DFT results

BaCa3Se4 [P4/mmm], (110) surface, 15.3 Å film; EV93; E<sub>vac</sub> − E<sub>VBM</sub> 4.05 eV
Cr<sub>4</sub>BC [Fdd2]; r2SCAN; atomic volume 9.0 Å³ per atom
ZnN6 [C2], Si substituting for N (site 6 of 8), 1 in 48; HSE06; computed largest energy gap near the Fermi level 2.248 eV; computed energy of the lowest unoccupied state relative to the highest occupied state 2.248 eV; net spin magnetization integrated over the cell 1 μB; maximum local spin moment 0.262 μB
Al2PSb [I-42d], (110) surface, 6.2 Å film; BEEF-vdW (remark: doubtful: it includes the strain energy of another functional's geometry); surface energy per unit area 0.79 J/m2
Ti<sub>2</sub>InN [R-3m], (11-20) surface, 6.1 Å thick film; HSE06; DOS within ~0.2 eV of E<sub>F</sub> 0.427 states/eV per atom
Hf<sub>2</sub>PtS<sub>2</sub>Te<sub>4</sub> [Cm]; HSE06+D3(BJ); computed band gap 0.61 eV
HfTa3C2As2 [P3m1], (11-20) surface, 6.6 Å film; r2SCAN+SOC (remark: doubtful: it includes the strain energy of another functional's geometry); surface energy per unit area 2.41 J/m2
RbCdGeAs<sub>2</sub> [P-1], (1 1 0) surface, 12.5 Å thick film; HISS; computed band gap 1.74 eV
Mn3TeO8 [P2]; r2SCAN; cell parameter a 4.503 Å; cell length b 5.508 Å; lattice parameter c 4.942 Å
Y<sub>3</sub>Se<sub>2</sub> [P-3m1], Te<sub>Se</sub> center, sublattice concentration 1/14; HSE06; DOS within ~0.4 eV of E<sub>F</sub> 0.572 states/eV per atom
Hf4C2SbAs [P-6m2], Nb substituting for Hf (site 1 of 2), 1 in 16; HSE06; DOS within ~0.4 eV of E<sub>F</sub> 0.350 states/eV per atom
alpha-MoB2 [P6/mmm], Zr substituting for Mo, 25% Zr; mBEEF; DOS within ~0.4 eV of E<sub>F</sub> 0.383 states/eV per atom